Calculated properties

PBE gives SnHfPb2O6 (I4mm) an effective mass of electrons of 0.33 m0.
LDA predicts that O3-type sodium chromium disulfide (R-3m) has an effective mass of electrons of 0.77 m0.
r2SCAN+rVV10 gives NbTaSc2O8 (I-4) an effective mass of electrons of 2.38 m0.
LDA (VWN) gives cubic perovskite lead metastannate (Pm-3m) (+2% uniaxial strain along [001]) an effective mass of electrons of 0.23 m0.
PBE predicts that HfSiC2 (R3m) (remark: doubtful) has an effective mass of electrons of 0.63 m0.
PBE predicts that a sheet of BiSb3S6 (+2% uniaxial strain in its plane, at right angles to a shortest lattice vector) has an effective mass of electrons of 0.54 m0.
SCAN gives HfZrO4 (Pc) an effective mass of electrons of 1.65 m0.
LDA predicts that Zn3HgPbS5 (R3m) has an effective mass of electrons of 0.61 m0.
PBE+D3(BJ) predicts that AsTaBr8 (P2/m) has an effective mass of electrons of 0.46 m0.
PBEsol predicts that La2ScAlO6 (P4/mmm) (at 3 GPa) has an effective mass of electrons of 0.54 m0.
PBE predicts that CdCaF4 (R-3m) (+1.5% biaxial strain in the (10-10) plane) has an effective mass of electrons of 0.56 m0.
PBE predicts that a 2D sheet of ZnSnTe2 (remark: doubtful) has an effective mass of electrons of 0.33 m0.
r2SCAN+D4+SOC predicts that Rb6BiAs (P4/mmm) (at 3 GPa) has an effective mass of electrons of 0.15 m0.
AM05 gives Al2GaSb3 (Imm2) an effective mass of electrons of 0.05 m0.
PBE+D3 gives alpha-germanium(IV) nitride an effective mass of electrons of 0.25 m0.
PBEsol predicts that Au3TlO2 (P-3m1) (remark: doubtful: the gap is so narrow that the bands may be inverted) has an effective mass of electrons of 0.30 m0.